Mg₂ZrMoN₄ (space group No. 10) / DFT (r2SCAN) / average Mo-site bond length (6 nearest neighbors) 2.158 angstrom
NbMoSe₅ (space group No. 11) / rev-vdW-DF2 / average Mo-site bond length (6 nearest neighbors) 2.590 angstrom
Sr₃MoS₆ (space group No. 12) / hybrid DFT (HSE06) / average Mo-site bond length (6 nearest neighbors) 2.378 angstrom
Mo₄S₆TeSe (space group No. 6) / r2SCAN+D3(BJ) / average Mo-site bond length (6 nearest neighbors) 2.459 angstrom
VMoS₂Se₂ (space group No. 12) / r2SCAN+rVV10 / average Mo-site bond length (6 nearest neighbors) 2.452 angstrom